DFT results

elementary step Ni(PF$_3$)$_4$* → Ni(PF$_3$)$_3$* + PF$_3$* on NiSi(111) with mixed Ni/Si termination / rev-vdW-DF2 (remark: this method puts whole depositions too far uphill) / reaction energy with each species adsorbed separately -1.17 eV
clean Mo(110), surface Mo atom (bonded to H and 10 Mo, and to C of the adsorbate; level with the adsorbate-free surface's top heavy atom; one of 2 alike) beside intact adsorbed MgCp2, surface concentration Γ = 0.89 nm⁻² / RPBE ΔSCF on r2SCAN+rVV10 geometries (remark: its lab check passed, but had no case like this; partly dissociated, with a bond stretched by over 18%) / E$_B$(Mo 3d5/2) (E$_F$ = 0, calibrated to one experimental line) 227.64 eV / Mo 3d5/2 CLS relative to the substrate component -0.26 eV
Si(100)-(2×1):H with one H on each dimer atom, etch step (*Si)2(*SiH)SiF + H2O(g) → (*Si)2SiF(OH) + *SiH2 (H2O breaking the Si-Si dimer bond), 1.18 nm² supercell / transition-state theory on rev-vdW-DF2//r2SCAN+rVV10 (remark: r2SCAN+rVV10 missed its lab check on barriers) / log10 of the pseudo-first-order rate constant in s⁻¹ per free site, from the gas at 1 Torr and 25 °C -11.6 / log10 of the pseudo-first-order rate constant in s⁻¹ per free site, from the gas at 1 Torr and 250 °C -5.6 / log10 of the pseudo-first-order rate constant in s⁻¹ per free site, from the gas at 1 Torr and 600 °C -2.3 / log10 of the rate coefficient in s⁻¹ for crossing the activation barrier from the adsorbed state, 25 °C -5.2 / log10 of the rate coefficient in s⁻¹ for crossing the activation barrier from the adsorbed state, 250 °C 1.9
hafnium zirconate (#7), F$_{O}$–H$_{i}$ center, polar orthorhombic phase, Hf and Zr in alternate (001) planes, charge -1, spin 1/2, on the O site with 1 Hf and 2 Zr at a mean 2.11 Å, about C1 symmetry, nucleus: O with 2 Hf at 2.11 to 2.22 Å and 2 Zr at 2.15 to 2.27 Å, 2.15 Å from the atom with the most spin / PBEsol on HSE06 geometries (remark: this charge is never the stable one) / a$_{iso}$(¹⁷O) -0.27 MHz / ¹⁷O anisotropic hfi parameter (A∥ − a)/2 -2.94 MHz / oxygen-17 quadrupole coupling constant (QCC) -1.30 MHz / spin density integrated over the atom's Voronoi cell 0.041 electrons
aqueous half-reaction [TiO(H2O)5]²⁺ + H⁺ + e⁻ ⇌ [Ti(OH)(H2O)5]²⁺ / ωB97M-V/C-PCM//B3LYP-D4 with no outer waters (remark: the same calculation in ωB97M-V/SMD missed its lab check) / standard electrode potential vs SHE 0.47 V
4H-carborundum, C$_{Si}$–S$_{C}$ center, 4H polytype, charge 0, Cs symmetry, atom: the defect's C, with 3 C as neighbours / RPBE at r2SCAN's lattice / Einstein wavenumber ν̃_E in the stiffest direction with the remaining atoms held fixed 754 1/cm
reaction Ru(CH2CHCHCH2)(PhEt)* → Ru(CH2CHCHCH)(PhEt)* + H* on Ru(0001) precovered with 0.6 PhEt per nm², 1.59 nm² cell, PhEt: ethylbenzene / r2SCAN+rVV10//rev-vdW-DF2 (remark: the same calculation in rev-vdW-DF2 missed its lab check on clean surfaces' barriers) / transition-state energy relative to the adsorbed reactant 0.33 eV / transition-state energy relative to the gas-phase reactant -2.94 eV
one germanium atom incorporated substitutionally on the tantalum sublattice 0.6 Å beneath the epsilon-TaN(10$\bar{1}$1) surface terminated by nitrogen, off-site relaxation of Ge / RPBE on rescaled rev-vdW-DF2 geometries (remark: the same calculation in rev-vdW-DF2 missed its lab check on pure metals) / formation energy of substitutional Ge on the Ta site (referenced to the elemental solids) 1.34 eV
rock-salt-structured MgO with Mg-site Be substitution (2 in 16 f.u.), lowest arrangement found, stress-free, space group Cc / r2SCAN+rVV10 (remark: not checked against measurements) / O character of the VBM 0.97 / O character of the CBM 0.49 / Mg character of the CBM 0.37 / Be character of the CBM 0.14
gas-phase reaction Ru(CH2CHCHCH2)(CO)3 → Ru(CO)3 + CH2CHCHCH2 / PBE0-D3(BJ) (remark: not checked against measurements) / Δ$_r$H(298 K) 271.8 kJ/mol / reaction entropy ΔS at T = 298 K and p = 1 bar 204 J/(mol K)
indium gallium zinc oxide (#10), V$_{O}$–V$_{Zn}$ center, Ga and Zn ordered in rows, charge 0, on the O site with 2 Ga at 1.88 to 2.15 Å and 2 Zn at 1.97 Å, atom: O with 2 Ga at 1.88 to 1.95 Å and 2 Zn at 2.12 to 2.15 Å, 2.3 Å from the defect / r2SCAN ΔSCF (remark: such values missed their lab check) / O 1s BE shift referenced to the same crystallographic site in the pristine host 0.89 eV / O 1s core-level shift with respect to the site-averaged pristine bulk value 0.96 eV / initial-state contribution to the O 1s core-level shift relative to the same site in the perfect crystal 1.01 eV / final-state relaxation contribution to the O 1s BE shift from the perfect-lattice value at the same site -0.12 eV
gas-phase dissociation RhCp(CO)⁻ → Rh(CO)⁻ + Cp / ωB97M-V//ωB97X-D3(BJ) (remark: not checked against measurements) / ΔE$_{diss}$(0 K) 3.43 eV